YCuGa in C2/m, #12 | DFT (r2SCAN) | bulk modulus: 87 GPa
Ca2MnI6 in R-3 | hybrid DFT (HSE06) | calculated least direct gap: 4.24 eV | calculated band gap with spin-orbit coupling: 3.93 eV
Ag2MnSnS4 in Pmn21, #31 | hybrid DFT (HSE06) | calculated least direct gap: 1.71 eV | calculated band gap with spin-orbit coupling: 1.71 eV [experiment: Ag2MnSnS4 (monoclinic): band gap = 2.0 eV]
K3Sc3PaS8 in R-3m | r²SCAN+rVV10 | magnetisation: 0.031 T
NiIrF6 in P-31c, #163 | r²SCAN+U | calculated band gap: 0.47 eV
ScTi2Sb in Cmcm, #63 | DFT (r2SCAN) | electrons per atom (filled shells, Sb 5p): 4.0 | band centre from the Fermi level (filled shells, Sb 5p): -3.43 eV
Zr3Au4Ga2 in C2/m | DFT (r2SCAN) | elastic constant (C44): 59.2 GPa | elastic constant (C55): 64.0 GPa | elastic constant (C66): 67.6 GPa | elastic constant (C15): -28.7 GPa | elastic constant (C25): -11.2 GPa | elastic constant (C35): -21.4 GPa
MnAu6Al in I4/mmm, #139 | DFT (r2SCAN) | states at Fermi level with spin-orbit coupling: 0.28 per eV per atom
Ba3P2O in Pbam | r²SCAN+rVV10 shifted to the HSE06 gap | refractive index at long wavelengths: 2.75 | electronic permittivity: 7.56 | refractive index at 589 nm: 3.06 | birefringence at long wavelengths: 0.032 | birefringence at 589 nm: 0.188 | onset of direct absorption at 1 per μm: 1.63 eV
Y2Ru2Al in Immm, #71 | DFT (r2SCAN) | mean interband ε2 from 800 to 2500 nm: 39
Ac2MnIrO8 in P-1, #2 | r²SCAN+U | distance to the next valence band of its spin: 0.14 eV
LiNpAsO in P4/nmm, #129 | DFT (r2SCAN) | volume: 16.6 Å³/atom
ScMnFeB2 in I-4m2 | DFT (r2SCAN) (remark: metallic, and in good metals electrons carry most of the heat) | bulk over shear modulus: 1.65 | longitudinal sound speed: 7.82 km/s | transverse sound speed: 4.53 km/s | mean sound speed: 5.03 km/s | Debye temperature: 680 K | minimum lattice thermal conductivity: 1.9 W/(m K)
Ba2CuUS5 in Cmc21 | r²SCAN+rVV10 | largest spin moment within a sphere: 1.24 μB | best other order less best altermagnet: -3.0 meV per magnetic atom
TiRu6Ga5 in Cmmm, #65 | DFT (r2SCAN) | elastic constant (C44): 125 GPa | elastic constant (C55): 116 GPa | elastic constant (C66): 86.1 GPa
BaPtTaO6 in P312, #149 | DFT (r2SCAN) | calculated band gap with spin-orbit coupling: 0.00 eV